Calculated properties

compound	space group	theory	result
GaTeF	Pm	r²SCAN+rVV10	hole density of states mass 0.70 m_e; effective density of valence states at 300 K 1.5e+19 per cm³; distance to the next valence band 0.07 eV
triclinic C4H10N4Na2O7	P-1, triclinic	r²SCAN+rVV10	hole density of states mass 14 m_e; effective density of valence states at 300 K 1.3e+21 per cm³; distance to the next valence band 0.03 eV
triclinic C4H6CdO6	P-1, triclinic	r²SCAN+rVV10	hole density of states mass 10 m_e; effective density of valence states at 300 K 8.1e+20 per cm³; distance to the next valence band 0.02 eV
monoclinic C10H10LiNO3	C2, monoclinic	r²SCAN+rVV10	hole density of states mass 5.3 m_e; effective density of valence states at 300 K 3e+20 per cm³; distance to the next valence band 0.09 eV
monoclinic VTc2O8	C2/m, monoclinic	r²SCAN+rVV10	hole density of states mass 4.1 m_e; effective density of valence states at 300 K 2.1e+20 per cm³; distance to the next valence band of its spin 0.34 eV
monoclinic UTe2I2	C2/m, monoclinic	r²SCAN+rVV10	hole density of states mass 8.0 m_e; effective density of valence states at 300 K 5.7e+20 per cm³; distance to the next valence band of its spin 0.00 eV
monoclinic RhAt3	C2/m, monoclinic	r²SCAN+rVV10	hole density of states mass 2.8 m_e; effective density of valence states at 300 K 1.2e+20 per cm³; distance to the next valence band 0.03 eV
orthorhombic MnMoTeO6	P21212, orthorhombic	r²SCAN+U+rVV10	hole density of states mass 8.6 m_e; effective density of valence states at 300 K 6.3e+20 per cm³; distance to the next valence band of its spin 0.02 eV
orthorhombic LiHF	Fmmm, orthorhombic	r²SCAN+rVV10	hole density of states mass 16 m_e; effective density of valence states at 300 K 1.6e+21 per cm³; distance to the next valence band 0.00 eV
triclinic Na2CuPuCl8	P-1, triclinic	r²SCAN+rVV10	hole density of states mass 5.9 m_e; effective density of valence states at 300 K 3.6e+20 per cm³; distance to the next valence band of its spin 0.11 eV; distance to the valence top of the other spin 0.04 eV
orthorhombic HoSCl	Pmmn, orthorhombic	r²SCAN+rVV10	hole density of states mass 2.0 m_e; effective density of valence states at 300 K 6.9e+19 per cm³; distance to the next valence band 0.02 eV
triclinic Au2(Se6)(AsF6)2	P-1, triclinic	r²SCAN+rVV10	hole density of states mass 7.8 m_e; effective density of valence states at 300 K 5.5e+20 per cm³; distance to the next valence band 0.57 eV